According to HSE, an O vacancy near the interface of orthorhombic HfO₂(100) on amorphous SiO₂ (0.3 Å into orthorhombic HfO₂ from interface 1, site bonded to 2 Hf + 1 Si) (remark: one site in one model; a metastable level; includes a wider rearrangement of the stack; this method missed its lab check) has a trap level Et(+2/+1) referenced to EV of orthorhombic HfO₂ of 4.68 eV, an EC − ε(+2/+1) for orthorhombic HfO₂ of 1.35 eV, a (+2/+1) charge transition level above the a-SiO₂ VBM of 5.24 eV, a separation between the amorphous SiO₂ conduction-band edge and the +2/+1 trap level, EC − Et of 2.23 eV, a trap level Et(+1/0) referenced to EV of orthorhombic HfO₂ of 2.86 eV and an EC − ε(+1/0) for orthorhombic HfO₂ of 3.17 eV.